## orthorhombic Ba₄PAt₃ (Cmmm, No. 65)
r2SCAN+rVV10 results
interband ε2 (0.5 eV): 20
interband ε2 (0.75 eV): 10
interband ε2 (1 eV): 5.4
interband ε2 (1.25 eV): 3.1
interband ε2 (1.5 eV): 1.9
interband ε2 (2 eV): 1.0

## rhombohedral Cs₃Dy₃ZrS₈ (R3̄m, No. 166)
r2SCAN+rVV10 results
energy of formation: -2.1 eV/atom

## tetragonal YPd₅S (P4/mmm, No. 123)
r2SCAN results
mean Bader basin volume (Y): 13.0 Å³
mean Bader basin volume (Pd): 17.7 Å³
mean Bader basin volume (S): 14.5 Å³

## monoclinic Na₂LaAcSe₄ (P2/m, No. 10)
r2SCAN+rVV10 results
volume: 29 Å³/atom

## Sr2Ir4Sn3Sb (P-4m2)
r2SCAN results
plasma frequency: 3.41 eV
rms Fermi velocity: 4.56 ×10⁵ m/s
resistivity times mean free path: 20.5 ×10⁻¹⁶ Ω m²
lowest plasma frequency: 1.95 eV
highest plasma frequency: 3.95 eV
resistivity times mean free path along best axis: 15.6 ×10⁻¹⁶ Ω m²

## hexagonal BiSc₄N₂S (P6̄m2, No. 187)
r2SCAN results
theoretical band gap: 0.0 eV

## tetragonal CoNiPd₂ (P4/mmm, No. 123)
r2SCAN results
interband ε2 (0.5 eV): 38
interband ε2 (0.75 eV): 37
interband ε2 (1 eV): 32
interband ε2 (1.25 eV): 29
interband ε2 (1.5 eV): 27
interband ε2 (2 eV): 23

## cubic Sr₂FeHfO₆ (Fm3̄m, No. 225)
r2SCAN+U results
interband ε2 (0.5 eV): 18
interband ε2 (0.75 eV): 11
interband ε2 (1 eV): 0.81
interband ε2 (1.25 eV): 0.51
interband ε2 (1.5 eV): 0.89
interband ε2 (2 eV): 1.0

## orthorhombic RhPt₃Ge₂ (Pmc2₁, No. 26)
r2SCAN results
unscreened plasma energy of free electrons: 3.17 eV
least unscreened plasma energy over polarisations: 2.50 eV
lowest plasmon: 21.39 eV
sunlight absorbed by an opaque piece: 45 %
daylight through a 10 nm film: 23 %
width of hyperbolic range: 0.00 eV

## Y5In3Al (P63/mcm)
r2SCAN results
quadrupole coupling size (Al): 0.293 MHz
highest NQR line (Al): 0.088 MHz

## hexagonal Ta₂ZnAl₃ (P6₃/mmc, No. 194)
r2SCAN results
electrons per atom (filled shells, Ta 5d): 4.3
band centre from the Fermi level (filled shells, Ta 5d): -2.41 eV
electrons per atom (filled shells, Zn 3d): 9.9
band centre from the Fermi level (filled shells, Zn 3d): -8.55 eV
electrons per atom (filled shells, Al 3p): 2.5
band centre from the Fermi level (filled shells, Al 3p): -4.62 eV

## tetragonal ZrRhIrIn (I4̄m2, No. 119)
r2SCAN results
mean Bader charge (Zr): 1.75 e
mean Bader charge (Rh): -0.85 e
mean Bader charge (Ir): -1.42 e
mean Bader charge (In): 0.53 e